First-principles data

[r2SCAN+rVV10] zinc blende AlN with Si on 4.17% of the cation sites and C on 4.17% of the anion sites, stress-free, one quasi-random Al46Si2C2N46 cell: volume per cation site = 20.80 Å³
[r2SCAN+rVV10] wurtzite GaN doped with 16.7% In on the cation sites, (0001)-oriented film at -3% biaxial strain, single Ga₄₀In₈N₄₈ special quasirandom structure, lowest unconstrained polarization-switching path found for 48 formula units: volume per cation site (at the transition state) = 23.42 Å³, c/a ratio (at the transition state) = 1.749, calculated band gap (at the transition state) = 1.80 eV
[r2SCAN+rVV10] Hf₀.₅Zr₀.₅O₂ in the antipolar Pbca structure with a cation-site Ce doping level of 12.5%, -2% biaxial strain relative to the polar phase's (001) plane, lowest-energy orientation for this phase, one Hf₁₄Zr₁₄Ce₄O₆₄ SQS cell: volume per cation site = 34.21 Å³, mean in-plane stress (positive if tensile) = -0.4 GPa
[r2SCAN+rVV10] calcium-doped ZrO₂ in the polar Pca2_1 phase, Ca on 6.25% of cation sites with compensating V_O on 3.12% of O sites, (001)-oriented film at +2% biaxial strain, single Zr₃₀Ca₂O₆₂ special quasirandom structure, lowest unconstrained polarization-switching path found for 32 formula units (remark: the polar phase is strongly distorted): volume per cation site (at the transition state) = 35.06 Å³, calculated band gap (at the transition state) = 4.02 eV